{"formula": "amorphous ternary oxide containing indium and gallium in a mole ratio of 2 to 1", "case": "Ga atom (bonded to 4 O; 1.77 Å from the defect) at an O vacancy (charge +2; the missing O was bonded to 2 In and 1 Ga; nearest metals Ga at 1.8 Å, In at 2.5 Å, In at 2.6 Å, In at 2.9 Å and In at 3.4 Å)", "xc": "LAK on r2SCAN geometries", "remark": "such values missed their lab check; a learned potential made the glass; includes a lasting rearrangement of the glass", "⁷¹Ga quadrupolar coupling constant C_Q [MHz]": 22.7}
{"formula": "gaseous Sn(SiCl3)Cl3", "xc": "PBE0-D3(BJ)", "interatomic distance between the central tin atom and the silicon atom of the ligand [Å]": 2.573, "interatomic distance between the central tin atom and the chlorine atom of the ligand [Å]": 2.309, "IAO atomic charge at the Sn centre [e]": 1.01, "atoms-in-molecules (AIM) charge of the central Sn atom [e]": 1.61}
{"formula": "monoclinic hafnium dioxide", "sg": "P21/c, No. 14", "case": "La on the Hf site, total magnetic moment 1 μB for q = 0 and 0 μB for q = -1", "xc": "DFT-HSE06", "remark": "from an extrapolated curve; such values missed their lab check", "energy released on relaxing charge state 0 from the equilibrium geometry of charge state -1 to its own [eV]": 1.08, "mean number of phonons emitted (Huang–Rhys factor) on relaxing in charge state 0 from the charge -1 geometry": 34}
{"formula": "amorphous phase of In-Ga-Zn-O with 1:1:4 cation stoichiometry", "case": "Ga atom (bonded to 4 O; 3.43 Å from the defect) at an O vacancy holding one H (charge +1; as H on metal; the missing O was bonded to 1 In and 3 Zn; nearest metals Zn at 1.9 Å, Zn at 1.9 Å, Zn at 1.9 Å, In at 2.4 Å and Zn at 3.4 Å)", "xc": "DFT-r2SCAN", "remark": "such values missed their lab check; a learned potential made the glass", "⁷¹Ga quadrupolar coupling constant C_Q [MHz]": -10.5, "quadrupolar asymmetry": 0.85}